First-principles data

Formula & Symmetry & System & Theory & Result \\
\hline
BaCuZnF₇ & P2₁/c & - & r2SCAN+U & magnetic moment per atom 0.0 μB/atom \\
CuAlTeS & I212121 & temperature: 300 & Boltzmann equation in r2SCAN & orientationally averaged κ_lat at 300 K from r2SCAN 3.97 W/m·K; lowest directional κL at 300 K (r2SCAN, phonon BTE) 3.87 W/m·K; ratio of κL in the most conductive direction to that in the least conductive at 300 K (Boltzmann transport, r²SCAN) 1.06; mean phonon Γ/ω at 300 K (r2SCAN BTE) 3.82 %; proportion of κL due to wave-like phonon tunnelling at 300 K (Boltzmann equation, r2SCAN) 2.79 % \\
Sr₂Ge₃O₈ & C2/m & - & DFT-HSE06 & ΔHf -2.2 eV per atom \\
Hf3C2O & C2/m & - & r2SCAN+rVV10 & −Re(ε)/Im(ε) at a wavelength of 633 nm 1.20; reflectivity R(λ = 633 nm) 68 %; reflectivity difference ΔR between polarisations at λ = 633 nm 12 points \\